Formula & Symmetry & System & Method & Result \\
\hline
copper aluminum selenide CuAl$_{2}$Se$_{4}$ & P$\bar{4}$2m, #111 & P$_{\mathrm{Se}}$ defect, on 1 of 16 sublattice sites & r2SCAN meta-GGA & near-Fermi-level density of states (DOS, window half-width ≈ 0.4 eV) 0.441 states/eV per atom \\
Ni-Cu-Zn compound NiCu$_{6}$Zn & P4/mmm, #123 & - & r2SCAN meta-GGA & near-Fermi-level density of states (DOS, window half-width ≈ 0.4 eV) 0.342 states/eV per atom \\
W-Rh compound WRh$_{3}$ & P6$_{3}$/mmc, #194 & Lu$_{\mathrm{W}}$ defect, on 1 of 6 sublattice sites & r²SCAN+SOC & near-Fermi-level density of states (DOS, window half-width ≈ 0.4 eV) 0.662 states/eV per atom \\
Ni-Au-Cu-Zn compound NiAuCu$_{2}$Zn$_{4}$ & R$\bar{3}$m, #166 & neutral v$_{\mathrm{Zn}}$ defect (next to 3 Au, 4 Cu, 1 Ni and 6 Zn), supercell size: 32 atoms & HSE06 hybrid DFT & near-Fermi-level density of states (DOS, window half-width ≈ 0.4 eV) 0.244 states/eV per atom \\
Lu-Rh-Sn compound LuRhSn & P31m, #157 & - & MS-PBEl & near-Fermi-level density of states (DOS, window half-width ≈ 0.4 eV) 0.544 states/eV per atom \\
Ta-Nb-Mo compound Ta$_{5}$NbMo$_{6}$ & Immm, #71 & neutral B$_{\mathrm{i}}$ defect, supercell size: 24 atoms & DFT (PBEsol) & near-Fermi-level density of states (DOS, window half-width ≈ 0.4 eV) 0.628 states/eV per atom \\
CaMg6In4 & P-6m2 & Cd substituting for In (6-fold site), 1 in 12 & mTASK & near-Fermi-level density of states (DOS, window half-width ≈ 0.4 eV) 0.289 states/eV per atom \\
tantalum manganese germanide Ta$_{2}$Mn$_{3}$Ge & R$\bar{3}$m, #166 & neutral v$_{\mathrm{Ge}}$ defect, supercell size: 24 atoms & DFT (PBEsol) & near-Fermi-level density of states (DOS, window half-width ≈ 0.4 eV) 1.076 states/eV per atom; spin polarisation in the vicinity of the Fermi level 30.69 %; net magnetic moment of the simulation cell (spin only) 7.362 Bohr magnetons; largest local magnetic moment (spin contribution) 1.158 Bohr magnetons \\